DFT results

[HSE06-D3(BJ)//r2SCAN+rVV10 with a ωB97M-V cluster correction] silicon (100)-(2×1) with a single fluorine on each dimer atom, etch step F(g) → F (on the site's own Ge), with the surface's Si-Si and Ge-F parted, and Si-F formed (the first reaction of F• near the Ge-Si back bond of (*Si)GeF3; once the site has reacted with 2 F2; Ge in place of the reacting Si atom), in-plane supercell area: 1.18 nm2 (remark: not checked against measurements): reaction energy relative to the separated reactants = -3.45 eV
[ωB97M-V//r2SCAN+rVV10] GaN(0001), with three F for every four top Ga atoms, ligand transfer F* + SiCl4 → Cl* + SiFCl3, which hands Cl to a top Ga atom (originally bonded to 3 N and 3 F), 1.40 nm² cell (remark: not checked against measurements; other bonds change too; the polar slab has an unscreened field): reaction energy ΔE = E(separated products) − E(separated reactants) = -0.84 eV, ΔE from separated reactants to adsorbed products, prior to desorption = -1.86 eV, product desorption energy = 1.02 eV
[r2SCAN+rVV10//rev-vdW-DF2] cleavage of AlH2(CH3)* into AlH(CH3)* and H* on Al/Cu-terminated η2-CuAl(001) (setting with b shortest and a longest) (remark: this method puts whole depositions too far uphill): reaction energy relative to isolated adsorbed species, without coadsorbate interactions = 0.34 eV
[rev-vdW-DF2 on r2SCAN+rVV10 geometries] LaAlO3 glass, reaction La-O + HCl → La-Cl + H-O of one molecule with one La-O bond, at a representative 2.67 Å La–O bond, with the attacked La coordinated by 7 O, and the leaving O by 1 Al and 3 La at 100°, 102° and 103° to that bond (remark: the same calculation in r2SCAN+rVV10 missed its lab check on reaction energies; a learned potential made the glass; other bonds change too; the search is unsure in glasses with a metal; the molecule falls apart with no barrier; includes a lasting rearrangement of the glass): product-state energy with the free molecule plus empty glass as the zero of energy (negative = more stable) = 0.61 eV